Calculated properties

Ni5Ti, (010) slab, approximately 10 Å thick, with Pd on the outermost Ni sites by optB86b-vdW => density of electronic states g(E) within roughly 0.2 eV on either side of the Fermi level 0.760 states/eV per atom
tetragonal cadmium indium selenide (CdIn2Se4) (I-42m), neutral vacancy on the Cd sublattice (VCd), 28-atom cell, chemical potentials of the pure elements by r2SCAN+rVV10 (remark: doubtful: the cell, or its vacuum, may be too small for this result) => formation enthalpy 3.09 eV
orthorhombic AlRu3Sc2 (Cmmm), (100) surface, thickness t = 8.7 Å by HSE => theoretical energy band gap 0.00 eV
orthorhombic Pt3PdGe2 (Pmc21), (010) surface, thickness t = 15.2 Å by optB88-vdW => density of electronic states g(E) within roughly 0.2 eV on either side of the Fermi level 0.293 states/eV per atom
tetragonal Au5PdCa8 (I-4) by rSCAN => density of electronic states g(E) within roughly 0.4 eV on either side of the Fermi level 0.499 states/eV per atom
tetragonal GaAuSe2 (I-42m) by HSE => theoretical energy band gap 2.09 eV
V2Pt (Fmmm), (001) surface, 5.9 Å film by optB88-vdW => density of electronic states g(E) within roughly 0.2 eV on either side of the Fermi level 1.502 states/eV per atom
hexagonal Pd5Ir (P-6m2), (11-20) surface, thickness t = 6.8 Å by vdW-DF3-opt2 (remark: doubtful: it includes the strain energy of another functional's geometry) => γ_surf 2.11 J/m2